At the rev-vdW-DF2 level, zinc aluminum selenide [R-3m, rhombohedral] ((0001) in-plane biaxial strain of +3%) shows an effective mass of electrons of 0.13 m_0.
According to PBEsol, Pb<sub>6</sub>SSe<sub>4</sub>Te [P3m1, trigonal] (remark: doubtful: the gap is so narrow that the bands may be inverted) has an effective mass of electrons of 0.11 m_0.
According to LDA, calcium astatide [P-3m1, trigonal] has an effective mass of electrons of 0.20 m_0.
According to r2SCAN, AlGaIn2Se4 [P1, no. 1] (-1.6% biaxial strain in the (010) plane) has an effective mass of electrons of 0.19 m_0.